[r2SCAN+rVV10] triclinic Cu5AlO3S [P-1, #2]: calculated smallest direct band-gap energy Eg,dir = 0.24 eV